Simulation summary

[HSE06] MgHgSe2 (space group Cm, no. 8), vacancy on the Se sublattice (V_Se), Wyckoff site 2a, x = 0.31, y = 0, z = 0.44 (remark: further charges may be stable): transition level above valence band (+2/0) = 1.12 eV, transition level below conduction band (+2/0) = 0.38 eV